compound & symmetry & system & functional & remark & result & measured \\
\hline
IrPTe & P2$_1$/c, #14 & (001) facet, thickness t = 12.1 Å & optPBE-vdW & - & E$_{vac}$ − E$_{VBM}$ 4.98 eV & - \\
Rh4Cu & R-3m & - & HSE12s & - & DOS near E$_F$ (about ±0.2 eV) 0.726 states/eV per atom & - \\
BaCuSeF & P4/nmm, #129 & (100) facet, thickness t = 6.2 Å & vdW-DF2 & doubtful: it includes the strain energy of another functional's geometry & surface formation energy 0.52 J/m2 & - \\
Hf$_2$ZrS$_4$Se$_2$ & Cm, #8 & - & PET-OMat-S+D3(BJ) (machine-learned potential) & without LO-TO splitting & maximum zone-center phonon frequency (no LO-TO splitting) 320 cm⁻¹ & - \\
Zr3ZnIn2 & P4/mmm & neutral H interstitial, 24-atom cell, from the pure elements & optPBE-vdW & doubtful: it includes the strain energy of another functional's geometry & formation energy E$_f$ 0.25 eV & - \\
TiTaW & P3m1, #156 & Hf dopant on a Ta site (Hf$_{Ta}$), on 1 of 9 sublattice sites & r2SCAN+rVV10 & - & DOS near E$_F$ (about ±0.4 eV) 1.068 states/eV per atom & - \\
Ba$_2$AgO$_4$ & I4/mmm, #139 & (001) facet, thickness t = 19.3 Å & DFT (r2SCAN) & - & ⟨d$_{NN}$⟩ 2.232 Å; film thickness measured between the outermost atomic centers 17.12 Å; minimum nearest-neighbour distance 2.031 Å & - \\
rock-salt ThC & Fm-3m & - & rev-vdW-DF2 & doubtful: it includes the strain energy of another functional's geometry & enthalpy of formation -0.39 eV per atom & formation enthalpy -125 kJ/mol (NaCl type) \\
ZnAlGaSe4 & Imma & - & GAM & - & enthalpy of formation -0.31 eV per atom & - \\
TaIrCo & P63/mmc & (10-10) surface, 7.3 Å film & N12 & - & surface formation energy 2.79 J/m2 & - \\
In$_5$P$_3$S$_3$ & Pm, #6 & Pb dopant on an In site (Pb$_{In}$) (next to 1 P and 3 S), on 1 of 15 sublattice sites & vdW-DF2 & doubtful: the moment doesn't fit the electron count, so bands are partly filled on this k-mesh & theoretical largest eigenvalue gap in the neighborhood of the Fermi level 0.320 eV; theoretical HOMO-LUMO energy gap ΔE$_{HL}$ 0.000 eV & - \\
MnAu$_{14}$Ge & Amm2, #38 & neutral Au vacancy (V$_{Au}$) (site 4 of 7), 32-atom supercell, referenced to the pure elements & PET-OMat-S (machine-learned potential) & - & formation energy E$_f$ 0.14 eV & - \\
MoVS$_3$Se & P3m1, #156 & Bi dopant on a vanadium site (Bi$_{V}$) (next to 6 S), on 1 of 6 sublattice sites & r2SCAN+D3(BJ) & - & DOS near E$_F$ (about ±0.4 eV) 0.159 states/eV per atom; near-E$_F$ spin polarization 24.59 %; net μ$_{spin}$ per cell 4.107 Bohr magnetons; highest spin magnetic moment among all atomic sites 1.115 Bohr magnetons & - \\
In$_2$Si$_2$P$_3$Br$_3$ & - & 2D slab & hybrid DFT (HSE06) & doubtful & E$_{vac}$ − E$_{VBM}$ 6.29 eV & - \\
Ti$_5$Al$_{11}$ & Pmm2, #25 & - & r2SCAN-L & doubtful: it includes the strain energy of another functional's geometry & enthalpy of formation -0.19 eV per atom & - \\
Ca2Zn4InGa3 & C222 & - & HISS & - & DOS near E$_F$ (about ±0.4 eV) 0.282 states/eV per atom & - \\
BaPt2As2 & I4/mmm & (100) surface, 8.9 Å film & DFT (r2SCAN) & - & ⟨d$_{NN}$⟩ 2.661 Å; film thickness measured between the outermost atomic centers 7.106 Å; minimum nearest-neighbour distance 2.425 Å & - \\
monoclinic La$_2$SiO$_5$ & - & Lu dopant on a La site (Lu$_{La}$) (8-fold site), on 1 of 8 sublattice sites & BLYP & doubtful: it includes the strain energy of another functional's geometry & substitution energy E$_{sub}$ 0.71 eV & - \\
BiSb$_3$Te$_6$ & C2, #5 & Se dopant on a Te site (Se$_{Te}$) (site 3 of 6), on 1 of 18 sublattice sites & DFT-PBEsol & - & DOS near E$_F$ (about ±0.4 eV) 0.580 states/eV per atom & - \\
NiCl$_2$ & P6$_3$mc, #186 & - & r2SCAN+rVV10+SOC & doubtful & conduction-band effective mass 1.44 mₑ & - \\
ZrScCo$_4$Al$_2$ & P4/mmm, #123 & - & WC & - & magnetic moment 0.14 Bohr magnetons per atom & - \\
PtTe$_2$ & P-3m1, #164 & Lu dopant on a Pt site (Lu$_{Pt}$), on 1 of 9 sublattice sites & TASK & - & DOS near E$_F$ (about ±0.4 eV) 0.323 states/eV per atom & - \\
Hf$_4$Ti$_4$C$_5$ & R3m, #160 & Si dopant on a C site (Si$_{C}$) (site 3 of 3), on 1 of 10 sublattice sites & HISS & - & DOS near E$_F$ (about ±0.4 eV) 0.324 states/eV per atom & - \\
Co1 K5 O2 Se1 & P4/mmm & point defect V_Co⁰, 36-atom simulation cell & EV93 & - & net μ$_{spin}$ per cell 7.001 Bohr magnetons; highest spin magnetic moment among all atomic sites 1.955 Bohr magnetons & - \\
ZrTa$_3$Al$_2$C$_2$ & P3m1, #156 & neutral Al interstitial (Al$_{i}$), 32-atom supercell & hybrid DFT (HSE06) & - & DOS near E$_F$ (about ±0.4 eV) 0.245 states/eV per atom & - \\
Ti4InBiN2 & P-6m2 & (11-20) surface, 6.4 Å film & r2SCAN+SOC & - & DOS near E$_F$ (about ±0.2 eV) 0.629 states/eV per atom & - \\
NaHf2VF11 & C2/m & - & r2SCANh & - & theoretical largest eigenvalue gap in the neighborhood of the Fermi level 5.396 eV; theoretical HOMO-LUMO energy gap ΔE$_{HL}$ 3.485 eV; highest spin magnetic moment among all atomic sites 2.448 Bohr magnetons & - \\
Ti$_5$Co & P6$_3$/mmc, #194 & (10-10) facet, thickness t = 9.4 Å & DFT-PBEsol & - & surface formation energy 1.92 J/m2 & - \\
GeSi$_7$C$_7$Sn & P3m1, #156 & Al dopant on a Si site (Al$_{Si}$) (site 4 of 7), on 1 of 21 sublattice sites & r2SCAN-L & doubtful: it includes the strain energy of another functional's geometry & substitution energy E$_{sub}$ -1.78 eV & - \\
KNaGdTaO$_5$ & P4/nmm, #129 & (100) facet, thickness t = 5.6 Å & DFT (r2SCAN) & - & surface formation energy 0.83 J/m2 & - \\
high-pressure clinoenstatite (MgSiO$_3$) & - & In dopant on a Mg site (In$_{Mg}$) (site 1 of 2), on 1 of 12 sublattice sites & DFT (r2SCAN) & - & net μ$_{spin}$ per cell 1 Bohr magnetons; highest spin magnetic moment among all atomic sites 0.241 Bohr magnetons & - \\
LiSrP & Pnma & - & DFT-PBEsol & doubtful & ε(0) 19.0 & - \\